Calculated properties

| Formula | Symmetry | Method | Arithmetic mean of the Voigt and Reuss shear moduli [GPa] | Young's modulus (Voigt–Reuss–Hill average) [GPa] | Stiffness matrix element C11 [GPa] | Stiffness matrix element C12 [GPa] | Stiffness matrix element C13 [GPa] | Stiffness matrix element C33 [GPa] |
|---|---|---|---|---|---|---|---|---|
| InF3 | No. 167 | PET-OMat-S+D3(BJ) (machine-learned potential) | 21.25 | 49.44 | 44.47 | -2.39 | 24.95 | 70.66 |